MoP₃TaW (P6̄m2, no. 187), niobium substituting for tantalum (site 1 of 2), 1 in 6 by GGA-PBEsol => substitutional energy -0.25 eV
Ge₈SiSn₃ (P3m1, no. 156), arsenic substituting for silicon, 1 in 4 by r²SCAN => substitutional energy 0.16 eV